compound & space group & functional & cell volume per atom [Å³/atom] \\
\hline
Zr3HgN & Pm-3m & PBEsol & 18 \\
Ba$_2$Cd$_3$Sb$_4$ & No. 21 & r2SCAN & 32 \\
Cs$_2$MgSe$_2$ & No. 72 & r2SCAN & 38 \\
Au$_2$TlP$_2$ & No. 63 & r2SCAN+rVV10 & 21 \\